Simulation summary

* CsMn(CN)3 (space group Fm-3m): r2SCAN largest atomic moment 3.11 μB, magnetisation 0.00 T
* Ga1 O2 Rb1 (space group C2/c, no. 15): r2SCAN density 4.03 g/cm³, cohesive energy 4.18 eV/atom
* Au2 F21 Sc5 (space group P-1, no. 2): r²SCAN+rVV10 bulk modulus 36 GPa
* Cs1 Mg4 P3 (space group P4/mmm, no. 123): r²SCAN+rVV10 formation energy -0.8 eV per atom